First-principles data

- amorphous SiO2 of ordinary density, built by bond switching, reaction Si-O + HBr → Si-Br + H-O of one molecule with one Si-O bond, at one 1.64 Å bond picked for a low transition state, with the attacked Si bonded to 4 O, and the leaving O to 2 Si at an angle of 113° to the bond, before the molecule comes: r2SCAN+rVV10 (remark: the glass is a bond-switching model) atoms-in-molecules (AIM) charge on the Si undergoing attack 3.25 e, Bader charge q(O) of the leaving atom -1.63 e
- bare monoclinic HfO2(001), surface Hf atom (bonded to 4 O, and to 2 Cl of the adsorbate; 0.8 Å below the adsorbate-free surface's top heavy atom) beside reacted TaCl5 (split into Cl4Ta (on Hf and O) and Cl (on Hf)), coverage 0.95 per nm²: PBEsol ΔSCF on r2SCAN+rVV10 geometries (remark: its lab check passed, but had no case like this; the surface is metastable, as it has a lower form; other products may be lower; less sure for a transition metal in a compound) Hf 4f7/2 chemical shift referenced to the substrate's own Hf 4f7/2 line 0.23 eV
- amorphous multicomponent oxide with In, Ga and Zn cations in a mole ratio of 1:2:1, O atom (bonded to 2 Ga and 1 Zn; to 2 Ga and 2 Zn without the defect; 2.98 Å from the defect) at interstitial H (charge -1; as H on metal; nearest metals Zn at 1.6 Å, Zn at 1.8 Å, Zn at 2.9 Å, In at 3.3 Å and Ga at 3.5 Å): r²SCAN (remark: not checked against measurements; a learned potential made the glass; usually not the lowest form at this charge; includes a lasting rearrangement of the glass; without the cell's charged background, about 0.2 eV higher per unit of positive charge; with the core hole its sign may differ) O 1s BE shift (initial state only) vs. mean O BE of the defect-free film 0.29 eV, initial-state contribution to the O 1s binding energy shift, referenced to the same atom with no defect present -0.23 eV
- amorphous TiSi2O6, one Kr atom, at one cell's lowest site, centred 3.24 Å from the nearest atom of the undisturbed glass, closest contact Kr to O 3.35 Å, at rest: r2SCAN+rVV10 (remark: a learned potential made the glass; bonds of the glass change) maximum guest harmonic frequency in the frozen-host approximation 60 1/cm, 2nd highest harmonic vibrational wavenumber of the guest in the rigid glass 50 1/cm, 3rd highest harmonic eigenfrequency of the guest with the glass immobilised 30 1/cm
- second transition state in the aqueous cleavage of the Si-O bond of Si(CH3)(OH)2-OSiH3 (a cluster model of a low-k organosilicate) by water, no further explicit waters, etchant at 1 mol/L, associative path; at this point: Si-O breaks and H transfer: B3LYP-D4/C-PCM length of the Si–O bond to the leaving group 2.184 angstrom, abs(ν_imag) 378 1/cm
- P substituting for Ta in amorphous Ta50Si20N30, mean of the per-site values: PBEsol on r2SCAN geometries (remark: not checked against measurements; a learned potential made the glass; some hops don't start from their lowest state; some hops differ from the host atom's; only 2 sites gave a value; sites were chosen for an easy hop of the host's atom) Eb(solute–V_Ta), neighbouring pair, positive for attraction 0.13 eV, ΔQ relative to Ta self-diffusion (ΔEm − Eb, vacancy mechanism, Eb > 0 for attraction) -1.72 eV
- [Pt(SO4)2(H2O)2]²⁻ dissolved in water, square planar, singlet, ligand bound by 2 sulfuryl O; ligand, in any protonation state: sulfate: B3LYP-D4/C-PCM with no outer waters maximum harmonic frequency ω_max 3749 1/cm
- 4H-silicon carbide, vanadium dopant on a silicon site next to a carbon-site vacancy, 4H polytype, charge 0, spin 1/2, on the hexagonal site of C and the hexagonal site of Si, about Cs symmetry, nucleus: C with 3 Si at 1.86 to 1.89 Å and 1 V at 2.05 Å, 2.05 Å from the atom with the most spin, mean of 2 alike: DD-PBE0 on HSE06 geometries ¹³C Fermi contact term a -19.7 MHz, b(¹³C) (where A∥ = a + 2b) -0.46 MHz, net spin within the atom's Voronoi cell -0.013 electrons
- Sn-alloyed SrZrO3 perovskite with 2 Sn on the Zr sublattice per 8 formula units, single stress-free SQS, space group P21/m, pseudocubic axes a ≤ b ≤ c, single-domain response at 0 K and constant strain: r2SCAN+rVV10 with PBEsol's Born charges and ε∞ (remark: not checked against measurements) differential permittivity along a averaged over fields from −1 to +1 MV/cm 30.1, P_ind along a at 1 MV/cm 2.58 μC/cm2, ESD at 1 MV/cm along a 1.29 J/cm³
- palladium silicide in P-62m, #189, suspended (0001)-oriented film, 1.25 nm in thickness,, [1-100] transport at 300 K, slab of 7 atomic layers, each face cut at a mixed Pd–Si layer 1.75 Å above the next such layer: RPBE on rescaled r2SCAN geometries (remark: not checked against measurements) width-normalized ballistic conductance at ΔEF = -0.2 eV 5.40 G₀/nm, width-normalized ballistic conductance at ΔEF = -0.1 eV 4.34 G₀/nm, width-normalized ballistic conductance at ΔEF = +0.1 eV 4.49 G₀/nm, width-normalized ballistic conductance at ΔEF = +0.2 eV 5.38 G₀/nm
- the second intermediate in the aqueous cleavage of the Si-O bond of Si(OH)3-OAl(OH)3⁻ (a cluster model of a silicate of Al) by F⁻, 3 further explicit waters, etchant at 1 mol/L, associative path; at this point: adduct: ωB97M-V/SMD//B3LYP-D4 (remark: continuum solvation is poor at so high a charge) bond order (Wiberg) of the Si–O linkage to the departing fragment 0.46, central Si atomic charge (IAO) 1.90 e, IAO charge on the leaving O -0.86 e, Si-F Wiberg bond order (new bond) 0.48
- reaction Ti(CH3CH(CH3)O)4* → TiO(CH3CH(CH3)O)3* + CH3CHCH3* on N/Ti-terminated TiN(100): r2SCAN+rVV10//rev-vdW-DF2 (remark: this method puts whole depositions too far uphill) ΔrE for separately adsorbed species -0.52 eV
- alpha-alumina in R-3c, #167, carbon dopant on an aluminum site next to an aluminum-site vacancy (C_{Al}–V_{Al}), charge +2, spin 2, about C1 symmetry, nucleus: C with 3 O at 1.28 to 1.29 Å, part of the defect, 6.86 Å from the atom with the most spin: PBEsol on HSE06 geometries (remark: the ground state is unsure) ¹³C Fermi contact term a -0.08 MHz, b(¹³C) (where A∥ = a + 2b) 0.17 MHz, net spin within the atom's Voronoi cell -0.001 electrons
- bixbyite indium oxide in Ia-3, #206, tin dopant on an indium site next to an indium-site vacancy (Sn_{In}–V_{In}), 6-fold O-coordinated In site (mean distance 2.18 Å) and 6-fold O-coordinated In site (mean distance 2.19 Å), total magnetic moment 2 μB for q = +2 and 1 μB for q = +1: DD-r2SCAN (remark: the host also self-traps holes; such values missed their lab check) vertical emission energy for radiative hole capture at charge state +1 0.11 eV, vertical optical ionization energy, hole to the valence band, initial charge state +2 2.33 eV
- amorphous multicomponent oxide with In, Ga and Zn cations in a mole ratio of 2:1:2, O atom (bonded to 2 Ga and 1 Zn at 1.80 to 2.00 Å), pristine, quenched model 6: r²SCAN (remark: such values missed their lab check; a learned potential made the glass) nuclear quadrupole coupling constant C_Q of ¹⁷O 6.81 MHz, electric field gradient asymmetry parameter 0.64
- Cd-doped wurtzite ZnS with Cd on 16.7% of cation sites, no applied stress, one SQS realization with cell contents Zn40Cd8S48: r2SCAN+rVV10 Q_Bader(Zn), mean 0.97 e, Q_Bader(Cd), mean 0.93 e, Q_Bader(S), mean -0.97 e
- H/Ru(0001) (1 ML, fcc hollow), surface Ru atom (bonded to H and 12 Ru; 2.1 Å below the adsorbate-free surface's top heavy atom; one of 3 alike) beside intact adsorbed SiH2(NEt2)2, coverage 0.63 × 10¹⁴ cm⁻²: r2SCAN ΔSCF on r2SCAN+rVV10 geometries (remark: its lab check passed, but had no case like this; at best metastable, as a reacted form is lower) Ru 3d5/2 core-level binding energy (CLBE, Fermi-level reference, aligned to one measured peak) 280.03 eV, Ru 3d5/2 chemical shift referenced to the substrate's own Ru 3d5/2 line 0.04 eV, initial-state contribution to the substrate-referenced ruthenium 3d5/2 binding-energy shift 0.07 eV, final-state relaxation term in BE(Ru 3d5/2) − BE(substrate Ru 3d5/2) -0.03 eV
- gaseous MoCl(NCMe)2, name: bis(acetonitrile)chloromolybdenum: G0W0@ωB97X-D3(BJ)//ωB97X-D3(BJ) (remark: not checked against measurements) ionization energy of occupied level 7, counted from the highest, degenerate levels grouped 11.9 eV, ionization energy of occupied level 8, counted from the highest, degenerate levels grouped 12.0 eV, ionization energy of occupied level 9, counted from the highest, degenerate levels grouped 12.1 eV, ionization energy of occupied level 10, counted from the highest, degenerate levels grouped 12.9 eV, ionization energy of occupied level 11, counted from the highest, degenerate levels grouped 13.4 eV, ionization energy of occupied level 12, counted from the highest, degenerate levels grouped 13.9 eV
- Ge(001)-(2×1):H surface, apart from the reacting sites, reaction Cl* + H* → HCl(g) (recombinative desorption) at facing atoms of two dimer rows (Ge-Cl and Sn-H), surface cell area 2.56 nm²: RPBE//r2SCAN+rVV10 (remark: not checked against measurements) ΔE_rxn (separated products) 1.58 eV, reaction energy to the adsorbed products, before desorption 1.64 eV, ΔE_des of the gaseous product -0.06 eV
- polar orthorhombic (Pca21) HfO2 with Y on 6.25% of the cation sites and P on 6.25% of the cation sites, no applied stress, random alloy modelled by one Hf28Y2P2O64 SQS, single-domain, axis convention: 1 the longest axis, 3 parallel to P on the fluorite-referenced branch: DFT-LDA (remark: not checked against measurements) piezoelectric coefficient e33 -1.86 C m⁻², piezoelectric coefficient e31 -0.20 C m⁻², piezoelectric coefficient e32 -1.97 C m⁻², piezoelectric coefficient e15 -0.09 C m⁻², piezoelectric coefficient e24 0.69 C m⁻²
- monoclinic gallium oxide, aluminum dopant on a gallium site next to an oxygen interstitial (Al_{Ga}–O_{i}), charge 0, at a 6-fold site of Ga and a 3-fold site of O, C1 symmetry, atom: the defect's O, with 1 O and 1 Ga as neighbours: r²SCAN largest eigenvalue of the on-site force-constant matrix (all other atoms held fixed) 33.3 eV/Å², intermediate principal value of the onsite force-constant tensor Φii (all other atoms clamped) 11.9 eV/Å², minimum principal value of the onsite force-constant tensor Φii (all other atoms clamped) 3.33 eV/Å²
- reaction Ni(CO)4* → Ni(CO)3* + CO* on Al/Ni-terminated NiAl(110) precovered with 5.3 CH3 per nm², 0.94 nm² surface supercell: rev-vdW-DF2 (remark: this method missed its lab check on clean surfaces' barriers) forward activation barrier from the adsorbed reactant 0.17 eV
- the reaction HfF* + H* → Hf* + HF* on Hf/N-terminated HfN(100): harmonic transition-state theory on r2SCAN+rVV10//rev-vdW-DF2 (remark: the same calculation in rev-vdW-DF2 missed its lab check on barriers; freeing the products takes more than this barrier; a lower minimum lies just before the saddle; only an estimate, as no saddle converged; a reactant or product has no intact minimum) log10 of the site-normalized forward rate constant in s⁻¹ at unit coverages, 200 °C -18.9, log10 of the site-normalized forward rate constant in s⁻¹ at unit coverages, 300 °C -13.4, log10 of the site-normalized forward rate constant in s⁻¹ at unit coverages, 400 °C -9.6
- reaction of one Ni(PF3)4, one Si2Cl6 and 3 H2, all in the gas phase, to give one solid NiSi2 plus 4 gaseous PF3 and 6 gaseous HCl: rev-vdW-DF2 (remark: this method missed its lab check, putting depositions too far uphill) thermodynamic driving force as ΔG of reaction at 300 °C, each gas at 1 bar 0.42 eV, thermodynamic driving force as ΔG of reaction at 400 °C, each gas at 1 bar -0.34 eV
- clean strained Ge(001)-(2×1), ε∥ = −3.0%, neutral N atom on Ge's site, surface cell area 1.20 nm²: RPBE//r2SCAN+rVV10 (remark: r2SCAN+rVV10 missed its lab check; includes a rearrangement of the surface; may include the trapping of the dopant's carrier) energy change on moving the atom from the ninth to the second layer -1.29 eV, segregation energy to the 3rd atomic layer from the 9th, under a dimer row (negative = energetically favored) -1.03 eV
- aqueous reaction H2O + H12OSi6 (SMILES O[SiH]1[SiH2][SiH2][SiH2][SiH2][SiH2]1) → SiH(OH)2(SiH2SiH2SiH2SiH2SiH3), 1 molar in pure water, molecules treated as undissociated, explicit solvent omitted: DLPNO-CCSD(T)/CBS//B3LYP-D4 plus ωB97M-V/SMD solvation (remark: checked against only a few measurements) ΔG of reaction (25 °C) -72.2 kJ mol⁻¹
- amorphous multicomponent oxide with In, Ga and Zn cations in a mole ratio of 5:1:6, O atom (bonded to 3 In and 1 Zn at 2.01 to 2.22 Å), pristine, quenched model 7: r²SCAN (remark: such values missed their lab check; a learned potential made the glass) nuclear quadrupole coupling constant C_Q of ¹⁷O 1.64 MHz, electric field gradient asymmetry parameter 0.43
- a-InGaZnO4, reaction In-O + HF → In-F + H-O of one molecule with one In-O bond, at one 2.1 Å bond picked for a low product, with the attacked In bonded to 5 O, and the leaving O to 2 In and 2 Zn at angles of 101°, 119° and 128° to the bond, before the molecule comes: r2SCAN+rVV10 (remark: a learned potential made the glass) atoms-in-molecules (AIM) charge on the In undergoing attack 1.92 e, Bader charge q(O) of the leaving atom -1.25 e
- ordered Hf0.5Zr0.5O2 in Pc, #7, aluminum dopant on a zirconium site next to an interstitial hydrogen atom (Al_{Zr}–H_{i}), total magnetic moment 0 μB for q = 0 and 1 μB for q = -1: HSE (remark: one charge is never the lowest (negative U)) acceptor level (0/-) above Ev 5.38 eV, acceptor level (0/-) below Ec 0.24 eV
- 1L-SiSe in the SnS-type phase, without the polar distortion, lattice held at that of the polar form: HSE06 on r2SCAN+rVV10 geometries (remark: not checked against measurements) E − E_polar 1144.61 meV per 4-atom cell
- rutile magnesium fluoride in P4_2/mnm, #136, interstitial ruthenium atom (Ru_{i}): HSE (remark: a lower state may be missing; less sure for a partly filled d or f shell; the host's gap may be too narrow; this method missed its lab check) acceptor level (0/-) above Ev 8.41 eV, acceptor level (0/-) below Ec 1.06 eV, double acceptor level (-/2-) above Ev 8.90 eV, double acceptor level (-/2-) below Ec 0.57 eV
- CH2OH adsorbed on Ir(211) precovered with 1.6 hfac per nm², 1.82 nm² cell, hfac: hexafluoroacetylacetonate: r2SCAN+rVV10//rev-vdW-DF2 (remark: the same calculation in rev-vdW-DF2 missed its lab check on clean surfaces) formation energy w.r.t. CH4(g) + H2O(g) + H2(g) -0.21 eV